1. potassium lanthanum tin oxide KLaSn2O6 (P4/mmm, No. 123): r2SCAN meta-GGA formation enthalpy -2.44 eV atom⁻¹
2. xenotime yttrium(III) phosphate: DFT (PBE) (remark: doubtful: it includes the strain energy of another functional's geometry) formation enthalpy -2.95 eV atom⁻¹
3. Sc3C2Cl (P-3m1, No. 164): SevenNet-0 (machine-learned potential) formation enthalpy -1.12 eV atom⁻¹
4. manganese copper arsenide Mn3CuAs2 (Pnma, No. 62): DFT (PBE) formation enthalpy -0.06 eV atom⁻¹